DFT results

Crystal & Space group & Theory & Heat of formation [eV/atom] \\
\hline
MgNi3Si2 & P6_3/mmc & r²SCAN & -0.5 \\
CsNiPaS3 & P2_1/m & r2SCAN+rVV10 & -1.5 \\
TlAgHgS2 & C2/m & r2SCAN+rVV10 & -0.2 \\
CaLaPd5P2 & P4/mmm & r²SCAN & -0.9 \\
Na2CdMnCl6 & R3 & r2SCAN+U & -1.7 \\
RbLi2ScSb2 & P-3m1 & r2SCAN+rVV10 & -0.8 \\
NbNi6Zn5 & P2/m & r²SCAN & -0.2 \\
MgPaF6 & I4/m & r²SCAN & -4.0 \\
Ca3Cu2O4F2 & I4/mmm & r2SCAN+U & -2.6 \\
Ca3O2(AsO4) & Cmc21 & r²SCAN & -2.5 \\
Na3LaEr2S6 & C2/m & r²SCAN & -2.1 \\
LaCu2Ga3 & P6/mmm & r²SCAN & -0.5 \\
InAlSn & F-43m & r²SCAN & 0.1 \\
Rb4MnS4 & P4_2/nmc & r2SCAN+rVV10 & -1.2 \\
K6OBr2Cl2 & C2/m & r2SCAN+rVV10 & -1.8 \\
CsYMgCl6 & P312 & r2SCAN+rVV10 & -2.5 \\
VPd5Zn & P4/mmm & r²SCAN & -0.3 \\
Ca2MgPt2 & C2/c & r²SCAN & -0.9 \\
C8H14AgNO5S & P-1 & r2SCAN+rVV10 & -0.5 \\
Co2PdZn8 & Immm & r²SCAN & -0.1 \\
RbCu(CO3)2 & R-3 & r²SCAN & -1.4 \\
Ag5Cu3(PO4)4 & C2/c & r²SCAN & -1.4 \\
Y8Ga3Te4Se & R-3m & r2SCAN+rVV10 & -1.3 \\
Ba8Pd2Cu & C2/m & r2SCAN+rVV10 & -0.2 \\